Q: What does PBEsol+U give for GdTh2Fe9 (space group R3m)?
A: The net magnetic moment μ is 1.97 μB per atom.

Q: What does DFT (PBE) give for orthorhombic B2CoNi3(110) (space group Fmm2) (film 5.4 angstroms in thickness)?
A: The net magnetic moment μ is 0.14 μB per atom.

Task: estimate the DFT (PBE) result for a (111) thin film of Ta (approximately 10 Å thick, with Ti on the outermost Ta sites).
Answer: net magnetic moment μ 0.22 μB per atom

Q: What does DFT-LDA give for tetragonal B2CrFe4Si (space group I4/mcm)?
A: The net magnetic moment μ is 0.44 μB per atom.